trigonal Ta₅NbCN₂ [P3m1] was studied in GGA-PBEsol, where its second-order elastic constant C44 equals 126.8 GPa, its Voigt-Reuss-Hill Poisson ratio ν_VRH equals 0.290, its isotropic aggregate VP equals 5.637 km/s, its transverse acoustic velocity vT in polycrystalline form equals 3.065 km/s and its Debye characteristic temperature from elastic data equals 428.9 K.
Within MACE-MPA-0 (machine-learned potential), rhombohedral SrGaB₂O₆ [R-3] is found to have a second-order elastic constant C44 of 29.93 GPa, a Voigt-Reuss-Hill Poisson ratio ν_VRH of 0.348, an isotropic aggregate VP of 6.262 km/s, a transverse acoustic velocity vT in polycrystalline form of 3.025 km/s and a Debye characteristic temperature from elastic data of 443.5 K.
Within PET-OMat-S (machine-learned potential), tetragonal TiRhCuSi₂ [I-4m2] is found to have a second-order elastic constant C44 of 50.88 GPa and a Voigt-Reuss-Hill Poisson ratio ν_VRH of 0.384.
rhombohedral Sn₃MgSSe₃ [R3m] was studied in PET-OMat-S (machine-learned potential), where its second-order elastic constant C44 equals 21.90 GPa, its Voigt-Reuss-Hill Poisson ratio ν_VRH equals 0.282, its isotropic aggregate VP equals 3.375 km/s, its transverse acoustic velocity vT in polycrystalline form equals 1.859 km/s and its Debye characteristic temperature from elastic data equals 209.3 K.